First-principles data

Compound	Space group	Case	Theory	Remark	Computed E_gap [eV]	measured
GeTiTe3	R-3	2D form, 1-layer slab	HSE06+D3(BJ)	doubtful	0.7	-
Mg4NbPd5	P4/mmm	(110) face, d_slab = 8.3 Å	HSEsol	-	0.0	-
SrAg5In	-	film with its surfaces parallel to the (100) planes, ~7 Å thick, outermost Ag replaced by Au	DFT (LDA)	-	0.0	-
La4CSe3	P2/c	(010) face, d_slab = 8.4 Å	DFT-HSE06	-	0.0	-
Ti2TaIr	P4/mmm	(110) face, d_slab = 8.7 Å	DFT-PBEsol	-	0.0	-
WSTe	Imm2	2D form, 2 layers thick	HISS	-	1.6	-
NpSe	Fm-3m	(110) surface, 6.0 Å film	DFT-HSE06	-	0.0	-
ScZnSn	Pnma	(010) face, d_slab = 8.6 Å	HSEsol	-	0.0	-
Ta2VC2	R-3m	(11-20) face, d_slab = 6.1 Å	DFT-r2SCAN	-	0.0	-
Ti4NbGe3	I4/mcm	-	DFT-r2SCAN	-	0.0	-
CaMg4Ag2	P42/mnm	-	DFT-PBEsol	-	0.0	-
Ba2AuP	-	(110) film, about 8 Å thick (on the ordered crystal's own axes), with Sb for the outermost P	DFT-PBEsol	doubtful: the gap is so narrow that the bands may be crossed or inverted	0.1	-
CdSnO3	R3c	(11-20) face, d_slab = 5.5 Å	DFT-HSE06	-	2.4	bulk CdSnO3 (perovskite): band gap = 3.0 eV
BaHfSe3	Cmcm	(001) face, d_slab = 13.0 Å	DFT-HSE06	-	1.5	-
La3Pd6Zn2Al	-	(10-10) film, about 10 Å thick (on the ordered crystal's own axes)	AM05	-	0.0	-
Au3Sb2	Pbam	(010) face, d_slab = 16.8 Å	DFT-PBEsol	-	0.0	-
RhTeBr	P3m1	2D form, 1-layer slab	rVV10	-	1.3	-
Mg2Sc3Pd4	-	(0001) film, about 9 Å thick (on the ordered crystal's own axes), with Y for the outermost Sc	HSEsol	-	0.0	-
TlSbO4	Cmmm	(010) face, d_slab = 10.8 Å	DFT-HSE06	-	1.5	-
ordered Sn0.5Ge0.5Te	Fdd2	(100) face, d_slab = 15.1 Å	DFT-HSE06	-	0.6	-
RhNiCu2	R-3m	-	MS-B86bl	-	0.0	-
BaPtAuBi2	P21/m	(100) face, d_slab = 10.0 Å	DFT-HSE06	-	0.0	-
Rb2VCl3F	Immm	(100) face, d_slab = 10.5 Å	r2SCAN+D3(BJ)-ATM	not the ground state	1.3	-
PdAgSn4	P4/mmm	(101) face, d_slab = 3.8 Å	DFT-r2SCAN	-	0.0	-